[PBEsol] Sn2GeSi2 (R-3m): electronic density of states near the Fermi level (within about 0.2 eV) = 0.139 states/eV per atom, Voigt–Reuss–Hill shear modulus = 30.24 GPa, VRH-averaged elastic modulus E = 77.48 GPa, second-order elastic constant C11 = 98.40 GPa, second-order elastic constant C12 = 43.00 GPa, second-order elastic constant C13 = 30.61 GPa
[HSE06] Hf₃CN₂ (No. 71), same cell size and shape as Ti₃CN₂: electronic density of states near the Fermi level (within about 0.2 eV) = 0.180 states/eV per atom
[WC] NbAg₄ (No. 87): electronic density of states near the Fermi level (within about 0.4 eV) = 0.837 states/eV per atom
[rVV10] LuGaTe3 (Cmc21) (remark: doubtful: the gap is so narrow that the bands may be inverted): harmonic average of the effective mass of holes over crystal directions = 0.281 m_e
[HSE06+D3] NbSe₂H (No. 160): calculated E_gap = 2.02 eV
[r²SCAN] LiAgAsCl₆ (No. 5): lowest zone-centre optic mode frequency (negative when imaginary) = 46.22 1/cm
[HSE06] ordered Rb₂S₀.₅Se₀.₅ (No. 123), (001) in-plane biaxial strain of -1%: calculated direct gap Eg,dir = 2.802 eV, energy difference ΔE with respect to the unstrained lattice = 0.212 meV/atom, mean biaxial stress (tension positive) = -0.336 GPa
[r²SCAN] MgHg3O4 (P-4m2): calculated E_gap = 0.00 eV